Calculated properties

[DFT (PBE)] hafnium molybdenum nitride HfMo₂N₃ in P6₃/mmc: mass density = 10.71 g/cm³, average nearest-neighbour interatomic distance = 2.207 Å, a = 2.921 Å, c = 17.31 Å